Computed values

BaAgBi (P6_3/mmc, No. 194), holes by r2SCAN+SOC (remark: The undoped crystal's own electrons and holes change the coefficient by 10 μV/K or more up to 10¹⁹ per cm³ at 300 K, up to 10¹⁹ at 600 K and up to 10²⁰ at 900 K, and the second set's often at heavier doping and lower temperature too. Those values, of which some even have their sign reversed, hang on the overlap, and on giving electrons and holes the same relaxation time. r2SCAN can close a real gap) -> Seebeck coefficient at 600 K (doping 1e+18 per cm³) -43 μV/K, Seebeck coefficient at 600 K (doping 1e+19 per cm³) -12 μV/K, Seebeck coefficient at 600 K (doping 1e+20 per cm³) 70 μV/K
LiH4IO6·H2O (P-1, No. 2), holes by r2SCAN+SOC -> Seebeck coefficient at 600 K (doping 1e+18 per cm³) 754 μV/K, Seebeck coefficient at 600 K (doping 1e+19 per cm³) 556 μV/K, Seebeck coefficient at 600 K (doping 1e+20 per cm³) 358 μV/K, Seebeck coefficient at 600 K (doping 1e+21 per cm³) 164 μV/K
Mg2Sn2As3P (C2, No. 5), holes by HSE06+SOC -> Seebeck coefficient at 600 K (doping 1e+18 per cm³) 586 μV/K, Seebeck coefficient at 600 K (doping 1e+19 per cm³) 391 μV/K, Seebeck coefficient at 600 K (doping 1e+20 per cm³) 216 μV/K, Seebeck coefficient at 600 K (doping 1e+21 per cm³) 93 μV/K
AgAlSnS4 (Imma, No. 74), mobile electrons by HSE06+SOC -> Seebeck coefficient at 600 K (doping 1e+18 per cm³) -400 μV/K, Seebeck coefficient at 600 K (doping 1e+19 per cm³) -211 μV/K, Seebeck coefficient at 600 K (doping 1e+20 per cm³) -78 μV/K
HfZr2Pd4As4 (Pm, No. 6), holes by HSE06+SOC -> Seebeck coefficient at 600 K (doping 1e+18 per cm³) -2 μV/K, Seebeck coefficient at 600 K (doping 1e+19 per cm³) -2 μV/K, Seebeck coefficient at 600 K (doping 1e+20 per cm³) 4 μV/K, Seebeck coefficient at 600 K (doping 1e+21 per cm³) 33 μV/K
YAl7N8 (Cm), electrons by HSE06+SOC -> Seebeck coefficient at 600 K (doping 1e+18 per cm³) -427 μV/K, Seebeck coefficient at 600 K (doping 1e+19 per cm³) -235 μV/K, Seebeck coefficient at 600 K (doping 1e+20 per cm³) -82 μV/K
Sr6Si2NF (Fm-3m, No. 225), holes by r2SCAN+SOC (remark: The undoped crystal's own electrons and holes change the coefficient by 10 μV/K or more up to 10¹⁹ per cm³ at 600 K and up to 10¹⁹ at 900 K, and the second set's often at heavier doping and lower temperature too. Those values hang on the gap, and on giving electrons and holes the same relaxation time. r2SCAN usually makes a gap too narrow. HSE06 gives these bands a gap of 0.38 eV) -> Seebeck coefficient at 600 K (doping 1e+18 per cm³) 118 μV/K, Seebeck coefficient at 600 K (doping 1e+19 per cm³) 244 μV/K, Seebeck coefficient at 600 K (doping 1e+20 per cm³) 114 μV/K, Seebeck coefficient at 600 K (doping 1e+21 per cm³) 41 μV/K
Na3SbO4 (trisodium antimonate) (P2/c, No. 13), mobile electrons by r2SCAN+SOC -> Seebeck coefficient at 600 K (doping 1e+18 per cm³) -468 μV/K, Seebeck coefficient at 600 K (doping 1e+19 per cm³) -274 μV/K, Seebeck coefficient at 600 K (doping 1e+20 per cm³) -107 μV/K
alpha-PbO2-type magnesium difluoride, holes by r2SCAN+SOC (remark: The holes are so heavy that they may hop rather than move in bands, which the calculation assumes) -> Seebeck coefficient at 600 K (doping 1e+18 per cm³) 918 μV/K, Seebeck coefficient at 600 K (doping 1e+19 per cm³) 720 μV/K, Seebeck coefficient at 600 K (doping 1e+20 per cm³) 522 μV/K, Seebeck coefficient at 600 K (doping 1e+21 per cm³) 326 μV/K
gamma-calcium orthosilicate (Pnma, No. 62), mobile electrons by HSE06+SOC -> Seebeck coefficient at 600 K (doping 1e+18 per cm³) -507 μV/K, Seebeck coefficient at 600 K (doping 1e+19 per cm³) -311 μV/K, Seebeck coefficient at 600 K (doping 1e+20 per cm³) -135 μV/K
Ca12Al14O33 (dodecacalcium hepta-aluminate) (I-4, No. 82), mobile electrons by r2SCAN+SOC -> Seebeck coefficient at 600 K (doping 1e+18 per cm³) -504 μV/K, Seebeck coefficient at 600 K (doping 1e+19 per cm³) -308 μV/K, Seebeck coefficient at 600 K (doping 1e+20 per cm³) -132 μV/K
AgBiCr4O14 (I4, No. 79), mobile electrons by HSE06+SOC (remark: The electrons are so heavy that they may hop rather than move in bands, which the calculation assumes) -> Seebeck coefficient at 600 K (doping 1e+18 per cm³) -781 μV/K, Seebeck coefficient at 600 K (doping 1e+19 per cm³) -582 μV/K, Seebeck coefficient at 600 K (doping 1e+20 per cm³) -384 μV/K, Seebeck coefficient at 600 K (doping 1e+21 per cm³) -185 μV/K
Bi2Si2O7 (C2/m, No. 12), holes by HSE06+SOC -> Seebeck coefficient at 600 K (doping 1e+18 per cm³) 646 μV/K, Seebeck coefficient at 600 K (doping 1e+19 per cm³) 448 μV/K, Seebeck coefficient at 600 K (doping 1e+20 per cm³) 254 μV/K, Seebeck coefficient at 600 K (doping 1e+21 per cm³) 90 μV/K
CaNbO4 (P-1, No. 2), holes by r2SCAN+SOC (remark: The holes are so heavy that they may hop rather than move in bands, which the calculation assumes) -> Seebeck coefficient at 600 K (doping 1e+18 per cm³) 793 μV/K, Seebeck coefficient at 600 K (doping 1e+19 per cm³) 595 μV/K, Seebeck coefficient at 600 K (doping 1e+20 per cm³) 396 μV/K, Seebeck coefficient at 600 K (doping 1e+21 per cm³) 192 μV/K
Ca3Al2N4 (C2/c), holes by HSE06+SOC -> Seebeck coefficient at 600 K (doping 1e+18 per cm³) 665 μV/K, Seebeck coefficient at 600 K (doping 1e+19 per cm³) 467 μV/K, Seebeck coefficient at 600 K (doping 1e+20 per cm³) 274 μV/K, Seebeck coefficient at 600 K (doping 1e+21 per cm³) 112 μV/K
CuInTeS (R3m, No. 160), holes by HSE06+SOC -> Seebeck coefficient at 600 K (doping 1e+18 per cm³) -30 μV/K, Seebeck coefficient at 600 K (doping 1e+19 per cm³) -30 μV/K, Seebeck coefficient at 600 K (doping 1e+20 per cm³) -27 μV/K, Seebeck coefficient at 600 K (doping 1e+21 per cm³) 39 μV/K